Calculated properties

crystal	space group	functional	heat of formation [eV/atom]
La5CoGa2	No. 55	r2SCAN meta-GGA	-0.37
NiHf3S6	No. 157	r2SCAN meta-GGA	-1.62
ZrTi2N	Cmmm	r2SCAN meta-GGA	-1.11
Ta2AlC	No. 164	r2SCAN meta-GGA	-0.48
Mn3O2(TeO3)2	No. 12	r²SCAN+U+rVV10	-1.60
Sm3IrIn5	P-62m	r2SCAN meta-GGA	-0.70
HfZrGe	P4/mbm	r2SCAN meta-GGA	-0.76
TiMoCo2Si2	No. 31	r²SCAN+rVV10	-0.64
TiNi5Te2	No. 139	r2SCAN meta-GGA	-0.34
Ag2InGaO4	P-3m1	HSE06 hybrid DFT	-1.13
Ti4N5	No. 63	DFT (PBEsol)	-1.60
ScTi3Sn7SbO16	No. 12	r2SCAN meta-GGA	-2.22
Li3Cu2Al5Se4S6	No. 21	HSE06 hybrid DFT	-1.16
TiTaVIr3Ge2Bi	No. 8	r2SCAN meta-GGA	-0.55
CdSn4Te	P-3m1	DFT (PBEsol)	-0.01
MgZnSnO4	Imma	r2SCAN meta-GGA	-2.13